First-principles data

With RPBE//r2SCAN+rVV10, we obtain for the ligand transfer F* + BCl3 → Cl* + BFCl2, which hands Cl to the added Zn atom (originally bonded to 5 F) on ZnF2(110) with one added ZnF2 unit (1.65 nm² cell) (remark: r2SCAN+rVV10 missed its lab check on barriers; the product has a lower form) a highest overall barrier between any state and a later state, with the desorption step counted of 0.00 eV. With DFT (LDA), we obtain for a bilayer of boron phosphide on MoSSe (S-Mo-Se from the bottom) sliding from AbA Ba to AbA Cb stacking (stacking sequence read from the bottom up, capital letters denote anions, lattice-matched by strain) (remark: not checked against measurements; the LDA lacks long-range dispersion) an interlayer binding energy (in AbA Cb stacking) of 13.48 meV/Å².